Simulation summary

compound & case & theory & remark & log10 of the rate constant of the forward reaction in s⁻¹ at 200 °C & log10 of the rate constant of the forward reaction in s⁻¹ at 300 °C & log10 of the rate constant of the forward reaction in s⁻¹ at 400 °C \\
\hline
Al(CH3)2Cl* → Al(CH3)2* + Cl* on Al/Co-terminated CoAl(110) with 6.6 preadsorbed CO per nm² & simulation cell of 0.91 nm² in the surface plane & harmonic transition-state theory on RPBE//rev-vdW-DF2 & may be too fast, as any rise to the separated fragments isn't counted; the reactant is unbound in this method, so this means little & 4.2 & 5.6 & 6.7 \\